First-principles data

dimerized Si(100) slab (2×1 reconstruction, one terminal H per dimer atom), band of the C-C stretch of CH bonded to two C and Ru (mixed with the skeletal bend at Ru bonded to five C and three Si; the lower in wavenumber of 2 such; one mode per cell) at the reacting site after the step Si-H* + RuCp2 → Si-Ru(C5H5)* + CpH, 1.2 nm² cell
functional: r²SCAN+rVV10
remark: not checked against measurements; this method's intensities are noisy on Si and Ge, and weak ones by twofold or more; the product may have lower forms
integrated IR absorption intensity per cell, polarised along the surface normal: 2.6 km/mol

w-indium nitride, yttrium dopant on an indium site, with the pure elements as reservoirs
functional: r²SCAN with HSE06 band edges
remark: an unsure finite-size correction; not checked against measurements
defect formation energy with E<sub>F</sub> halfway between the VBM and CBM: -3.10 eV
ground-state defect charge for E<sub>F</sub> − E<sub>V</sub> = E<sub>g</sub>/2: 0.00 e

reaction 3 Al(CH3CH(CH2)CH3)3(g) + Cu(P(CH3)3)Cp(g) → CuAl2(s) + Al(CH3CH(CH2)CH3)2Cp(g) + 7 CH3C(CH2)CH3(g) + P(CH3)3(g) + 7/2 H2(g)
functional: optB88-vdW//rev-vdW-DF2
remark: this method missed its lab check, putting depositions too far uphill
electronic energy change of the reaction, ΔE: 3.95 eV
free energy of reaction, ΔG<sub>r</sub>, at 200 °C and a partial pressure of 1 bar for each gas: -2.98 eV
free energy of reaction, ΔG<sub>r</sub>, at 300 °C and a partial pressure of 1 bar for each gas: -4.21 eV
free energy of reaction, ΔG<sub>r</sub>, at 400 °C and a partial pressure of 1 bar for each gas: -5.44 eV

copper (Cu) (Fm-3m, No. 225), cleavage through a sheet of Pb on Cu sites in the (111) plane, 4.52 Pb per nm² or 1 per 4 primitive cells of the plane, neutral cell, cut between atomic planes 2.06 Å apart, with Pb in the crystal before cleaving
functional: DFT-r2SCAN
QTAIM atomic charge q(Pb): 0.14 e
minimum Pb-Cu distance: 2.527 Å
out-of-plane expansion at the sheet: 0.40 Å